Calculated properties

antipolar orthorhombic (Pbca) ZrO2 with Si on 6.25% of the cation sites, with the dopants filling adjacent cation planes in turn, normal to the polar phase's b axis, stress-free, Zr30Si2O64 cell | DFT-PBEsol (remark: not checked against measurements) | energy relative to the polar orthorhombic Pca2_1 phase: 9.1 meV per formula unit
Al/F co-doped o-HfO2 (nonpolar Pbcn, Al on 6.25% of cation sites, F on 3.12% of anion sites), relaxed lattice parameters and positions (zero stress), one Hf30Al2O62F2 SQS, no configurational averaging | HSE06 on r²SCAN+rVV10 geometries (remark: not checked against measurements) | energy relative to the polar orthorhombic Pca2_1 phase: -23.7 meV per formula unit
non-polar orthorhombic (Pbcn) HfO2 with Zr on 50% of the cation sites, stress-free, one quasi-random Hf16Zr16O64 cell | HSE06 on r²SCAN+rVV10 geometries (remark: not checked against measurements) | energy relative to the polar orthorhombic Pca2_1 phase: 19.5 meV per formula unit
antipolar orthorhombic (Pbca) Hf0.5Zr0.5O2 with La on 6.25% of the cation sites, Al on 6.25% of the cation sites and compensating vacancies on 3.12% of the O sites, stress-free, one quasi-random Hf14Zr14La2Al2O62 cell | DFT-r2SCAN (remark: not checked against measurements; the polar phase is strongly distorted) | energy relative to the polar orthorhombic Pca2_1 phase: -1.7 meV per formula unit
tantalum- and nitrogen-doped tetragonal HfO2 (space group P42/nmc) with Ta on 6.25% of the cation sites and N on 3.12% of the anion sites, relaxed lattice parameters and positions (zero stress), one Hf30Ta2O62N2 SQS, no configurational averaging | DFT-PBEsol (remark: the same calculation in r2SCAN+rVV10 missed its lab check; the tetragonal cell is distorted, and is tetragonal only on average) | energy relative to the polar orthorhombic Pca2_1 phase: 62.5 meV per formula unit
antipolar o-ZrO2 (Pbca) containing 6.25% Gd and 6.25% Ga on a cation basis plus compensating V_O on 3.12% of the O sublattice, relaxed lattice parameters and positions (zero stress), one Zr28Gd2Ga2O62 SQS, no configurational averaging | DFT-PBEsol (remark: not checked against measurements) | energy relative to the polar orthorhombic Pca2_1 phase: 2.4 meV per formula unit
tetragonal (P42/nmc) Hf0.5Zr0.5O2 co-doped with 6.25 at.% Y and 6.25 at.% Ta (cation basis), relaxed lattice parameters and positions (zero stress), one Hf14Zr14Y2Ta2O64 SQS, no configurational averaging | DFT-PBEsol (remark: the same calculation in r2SCAN+rVV10 missed its lab check) | energy relative to the polar orthorhombic Pca2_1 phase: 36.3 meV per formula unit
antipolar orthorhombic (Pbca) ZrO2 doped with 25 cat.% Sn, relaxed lattice parameters and positions (zero stress), one Zr24Sn8O64 SQS, no configurational averaging | HSE06 on r²SCAN+rVV10 geometries (remark: not checked against measurements) | energy relative to the polar orthorhombic Pca2_1 phase: 19.0 meV per formula unit
tetragonal (P42/nmc) ZrO2 co-doped with 3.12 at.% Ca and 6.25 at.% Ta (cation basis), relaxed lattice parameters and positions (zero stress), one Zr29Ta2CaO64 SQS, no configurational averaging | DFT-r2SCAN (remark: the same calculation in r2SCAN+rVV10 missed its lab check) | energy relative to the polar orthorhombic Pca2_1 phase: 26.7 meV per formula unit
Y,Ce-codoped t-HfO2 (P42/nmc) with 6.25% Y and 3.12% Ce on the cation sublattice and 1.56% of O sites vacant for charge compensation, relaxed lattice parameters and positions (zero stress), one Hf29Y2CeO63 SQS, no configurational averaging | r²SCAN+rVV10 (remark: this method missed its lab check) | energy relative to the polar orthorhombic Pca2_1 phase: 35.2 meV per formula unit
antipolar o-HfO2 (Pbca) with 3.12% Be cation substitution compensated by 1.56% vacancies on the O sublattice, relaxed lattice parameters and positions (zero stress), one Hf31BeO63 SQS, no configurational averaging | DFT (LDA) (remark: not checked against measurements) | energy relative to the polar orthorhombic Pca2_1 phase: -13.1 meV per formula unit
m-phase ZrO2 (P21/c) containing scandium at 3.12% and niobium at 3.12% of all cations, relaxed lattice parameters and positions (zero stress), one Zr30ScNbO64 SQS, no configurational averaging | r²SCAN+rVV10 (remark: not checked against measurements) | energy relative to the polar orthorhombic Pca2_1 phase: -35.1 meV per formula unit